Relaxed structures from a DFT study of La on Hf's site next to a vacancy of O in HfZrO4 (Pc); polar orthorhombic phase, Hf and Zr in alternate (001) planes, on the O site with 2 Hf and 1 Zr at a mean 2.11 Å

They can include metastable forms, forms that only their symmetry keeps from distorting, and reference structures, such as a clean host or a free molecule. Many lattices were held, and may come from another functional. Learned potentials proposed many of the starting structures, and made any amorphous part.

A supercell with the defect (23 Hf, 1 La, 95 O and 24 Zr atoms, net moment 1 μB), relaxed in HSE06:
143
Lattice="-5.2731 -10.1022 5.0861 -5.25 5.0511 -10.1482 5.2808 -5.0511 -10.1641" pbc="T T T"
Zr -0.139 -1.171 -17.76
O -1.4 -4.87 -16.479
O -1.364 0.215 -16.483
O -0.714 -2.176 -15.952
Hf -2.429 -6.228 -15.222
Hf 0.162 -3.838 -15.221
Hf -2.465 -1.141 -15.223
O -3.805 -5.243 -13.963
O -1.179 -4.876 -13.963
O -1.179 0.18 -13.967
O -3.796 -0.2 -13.894
O -4.532 -7.923 -13.422
O -1.895 -7.242 -13.432
O -4.55 -2.89 -13.402
O 0.713 -2.864 -13.42
O -1.907 -2.189 -13.418
Zr -2.764 -8.923 -12.677
Zr -5.4 -6.24 -12.682
Zr -0.145 -6.238 -12.679
Zr -2.769 -3.866 -12.688
Zr 2.482 -3.829 -12.668
Zr -0.152 -1.176 -12.687
Zr -2.768 1.189 -12.648
O -4.018 -10.293 -11.406
O -1.384 -9.929 -11.413
O -4.024 -5.229 -11.413
O 1.224 -5.222 -11.42
O -1.397 -4.871 -11.413
O 3.848 -4.866 -11.411
O -4.031 -0.19 -11.368
O -1.388 0.176 -11.406
O -3.329 -7.917 -10.877
O -0.706 -7.256 -10.893
O -5.923 -7.216 -10.852
O -3.338 -2.858 -10.858
O 1.916 -2.849 -10.863
O -5.979 -2.196 -10.85
O -0.711 -2.182 -10.849
O -3.302 2.162 -10.755
Hf -2.439 -11.278 -10.152
Hf 0.202 -8.923 -10.153
Hf -2.439 -6.236 -10.151
Hf -5.069 -3.877 -10.15
Hf -5.072 -8.923 -10.142
Hf 2.808 -6.224 -10.14
Hf 0.179 -3.875 -10.144
Hf -2.456 -1.17 -10.142
Hf -5.075 1.187 -10.134
O -3.818 -10.284 -8.896
O -1.178 -9.932 -8.904
O -3.832 -5.249 -8.897
O 1.431 -5.213 -8.918
O -1.197 -4.873 -8.901
O 4.08 -4.875 -8.898
O -6.449 -4.849 -8.873
O -3.831 -0.186 -8.854
O -6.456 0.187 -8.865
O -1.217 0.231 -8.91
O 0.719 -7.919 -8.361
O -1.909 -7.257 -8.382
O -7.163 -7.231 -8.353
O -1.926 -12.265 -8.341
O -4.548 -7.929 -8.338
O 3.336 -7.223 -8.348
O -4.558 -2.869 -8.346
O 0.676 -2.888 -8.302
O -7.196 -2.169 -8.324
O -1.909 -2.164 -8.333
O -4.568 2.176 -8.307
Zr -0.139 -1.116 -7.71
Zr -0.139 -11.282 -7.617
Zr -2.774 -8.927 -7.628
Zr 2.482 -8.908 -7.597
Zr -5.418 -6.238 -7.607
Zr -0.145 -6.237 -7.596
Zr -8.042 -3.867 -7.593
Zr -2.798 -3.874 -7.644
Zr 2.486 -3.87 -7.618
Zr -5.422 -1.178 -7.605
Zr -2.799 1.198 -7.605
O 1.309 -5.312 -6.39
O -1.522 -4.986 -6.407
O -4.033 -10.288 -6.343
O 1.224 -10.288 -6.338
O -1.398 -9.92 -6.344
O -9.305 -5.223 -6.303
O -4.081 -5.203 -6.332
O -6.687 -4.869 -6.323
O -4.078 -0.158 -6.308
O -1.43 0.08 -6.347
O 1.998 -2.751 -5.896
O -0.715 -12.308 -5.817
O -3.361 -7.916 -5.82
O 1.927 -7.928 -5.768
O -0.713 -7.26 -5.788
O -5.984 -7.242 -5.79
O -8.609 -2.852 -5.783
O -3.236 -2.845 -5.807
O -5.954 -2.196 -5.789
O -3.345 2.179 -5.769
Hf 0.187 -13.965 -5.056
Hf -2.426 -11.277 -5.08
Hf -5.081 -8.919 -5.097
Hf 0.188 -8.927 -5.064
Hf -2.476 -6.268 -5.059
Hf -5.08 -3.878 -5.064
La 0.025 -3.698 -5.07
Hf -7.713 -6.225 -5.044
Hf -2.559 -1.091 -5.046
O -3.832 -10.287 -3.831
O -1.192 -9.942 -3.817
O -9.093 -5.229 -3.792
O -3.864 -5.246 -3.809
O -6.452 -4.86 -3.805
O -3.846 -0.162 -3.781
O -1.235 0.193 -3.814
O -1.315 -4.995 -3.719
O -1.797 -2.276 -3.461
O -1.906 -12.294 -3.305
O -4.569 -7.93 -3.283
O -1.926 -7.307 -3.276
O -4.501 -2.838 -3.303
O -7.204 -7.203 -3.225
O 0.781 -2.805 -3.019
Zr -2.795 -8.929 -2.523
Zr -0.151 -6.252 -2.51
Zr -5.422 -6.246 -2.526
Zr -2.782 -3.897 -2.543
Zr -0.167 -1.14 -2.487
O -4.087 -10.277 -1.257
O -1.41 -9.911 -1.259
O -4.037 -5.233 -1.255
O -1.407 -4.856 -1.222
O -3.355 -2.84 -0.751
O -3.362 -7.907 -0.708
O -6 -7.279 -0.72
O -0.737 -2.181 -0.703
Hf -2.421 -11.259 0.014
Hf -5.088 -8.931 0.024
Hf -2.454 -6.224 0.019
O -3.844 -10.286 1.271
O -3.833 -5.226 1.27
O -4.574 -7.93 1.812
